Calculations on an Au interstitial in ordered In0.5Al0.5P (P-4m2) with HSE yield a distance from the Au atom to its nearest neighbour, P (charge +1) of 2.36 Å, a distance from the Au atom to its nearest neighbour, P (charge 0) of 2.29 Å and a distance from the Au atom to its nearest neighbour, P (charge -1) of 2.30 Å.